Formula & Case & Theory & Remark & Ir 4f7/2 core-level binding energy relative to E$_{F}$ (calibrated against one experimental peak) [eV] & Ir 4f7/2 binding energy shift relative to the substrate peak [eV] \\
\hline
adsorbate-free Ir(111) & surface Ir atom (bonded to 9 Ir, and to C of the adsorbate; 0.1 Å above the adsorbate-free surface's top heavy atom; one of 2 alike) beside the adsorbed product of the step Et* → CH2=CH2* + H* (earlier: Et is adsorbed alone), adsorbate coverage of 0.98 per nm² & RPBE ΔSCF on r2SCAN+rVV10 geometries & the product may have lower forms & 60.45 & -0.36 \\